Computed values

formula	space group	functional	result
ScGaAl2O6	Pna21	r2SCAN, averaged at 300 K, over all directions	mean hole mass 4.60 mₑ
MnV4S8	F-43m	r2SCAN, averaged at 300 K, over all directions	mean hole mass 2.60 mₑ
Ca2OBr2	Ibam	r2SCAN, averaged at 300 K, over all directions	mean hole mass 2.35 mₑ
tetragonal Al2Ga2Au3CuTe8	P-4	a calculation of effective masses (r2SCAN on HSE06's structure, without spin-orbit coupling)	mean hole mass 0.47 mₑ; hole mass in the lightest direction 0.38 mₑ; hole mass in the heaviest direction 0.53 mₑ; density-of-states mass of the holes 0.60 mₑ; holes' distance to the next band at their edge 0.10 eV; holes' least distance to the next band, among the states near their edge 0.03 eV
monoclinic Cd5MgCa2BaAsP5	Cm	r2SCAN, averaged at 300 K, over all directions	mean hole mass 0.47 mₑ
Ba4Pt3Si16P4	P-43n	r2SCAN+rVV10, without spin-orbit coupling, averaged at 300 K, over all directions	mean hole mass 0.91 mₑ
monoclinic NiO2	C2/m	r2SCAN+U+rVV10, without spin-orbit coupling, averaged at 300 K, over all directions	mean hole mass 6.04 mₑ
rhombohedral SnP2Se3S3	R3	r2SCAN+rVV10, averaged at 300 K	mean hole mass 0.85 mₑ
LiTi4Ru6SnSb3	R3m	r2SCAN+rVV10, without spin-orbit coupling, averaged at 300 K, over all directions	mean hole mass 0.66 mₑ
ilmenite-type SnTiO3	R-3	r2SCAN, without spin-orbit coupling, averaged at 300 K	mean hole mass 0.52 mₑ
orthorhombic WBi2O6	Pbcn	r2SCAN, without spin-orbit coupling, averaged at 300 K, over all directions	mean hole mass 3.60 mₑ
orthorhombic Zn3AsI3	Pmm2	r2SCAN+rVV10, without spin-orbit coupling, averaged at 300 K	mean hole mass 0.44 mₑ
LiAgGaAlO4	Pc	r2SCAN+rVV10, averaged at 300 K	mean hole mass 1.86 mₑ
rhombohedral SnMg6Ca2P6	R-3	r2SCAN, without spin-orbit coupling, averaged at 300 K, over all directions	mean hole mass 1.21 mₑ
Sr2OBr2	Ibam	r2SCAN, averaged at 300 K, over all directions	mean hole mass 4.55 mₑ
GeSi2O6	P212121	r2SCAN, averaged at 300 K, over all directions	mean hole mass 7.33 mₑ